trigonal TiMoSTe3 (P3m1, trigonal), under uniaxial strain of -2.25% in the [0001] direction by rev-vdW-DF2 => total energy per atom referenced to zero strain 1.748 meV atom⁻¹, σ (uniaxial, tension positive) -1.013 GPa
trigonal ScGe2SbTe5 (P3m1, trigonal), +3% biaxial strain parallel to (0001) by rev-vdW-DF2 (remark: doubtful) => me* 0.21 m_e
B3 AlP, under uniaxial strain of +3.6% in the [110] direction by PET-OMat-S+D3(BJ) (machine-learned potential) => lowest ω_opt(Γ) (< 0 if imaginary) 429.4 cm⁻¹
tetragonal Bi2ScAlO6 (P4/mmm, tetragonal), at p = 4 GPa by r²SCAN => cell parameter a 3.906 angstrom, lattice parameter c 7.670 angstrom, density 8.313 g/cm^3, ⟨dNN⟩ 2.051 angstrom, min. Bi–1NN distance 2.689 angstrom, maximum first-shell bond length around bismuth 2.786 angstrom
InAl2As3 (P3m1) by RPBE => elastic stiffness c33 116.0 GPa, elastic stiffness c44 29.70 GPa
MoVS4 (P-6m2), +1% uniaxial strain along [1-100] by GGA-PBEsol => DOS within ~0.2 eV of EF 0.336 states/eV per atom, spin polarization near the Fermi level -36.26 %, maximum atom-resolved spin moment 0.729 μB
orthorhombic Cu6SnGa (Pmm2, orthorhombic) by GGA-PBEsol => density 9.129 g/cm^3, ⟨dNN⟩ 2.566 angstrom, cell parameter a 4.241 angstrom, length of lattice vector b 5.339 angstrom, lattice parameter c 4.577 angstrom, ⟨dNN⟩ (Ga site, 12-fold coordination) 2.615 angstrom
tetragonal PbZnTe2 (P-4m2, tetragonal) by PBE+D3(BJ) => ΔHf -0.18 eV per atom
orthorhombic YbH2, +2% axial strain along [100] at fixed cross-section by MACE-MPA-0 (machine-learned potential) => total energy per atom referenced to zero strain 1.329 meV atom⁻¹, σ (uniaxial, tension positive) 1.814 GPa
orthorhombic Ti2SiGe (Pmmm, orthorhombic), +2.4% biaxial strain parallel to (100) by GGA-PBE => lowest ω_opt(Γ) (< 0 if imaginary) 46.99 cm⁻¹
Mo2SSeTe2 (P-6m2), P-6m2 order with 14% unlike pairs by r2SCAN+rVV10 => ΔHf -0.54 eV per atom
MoSe2, freestanding sheet, uniaxial strain of -1.2% in the sheet plane, transverse to the shortest primitive vector by LDA => ionization potential 5.37 eV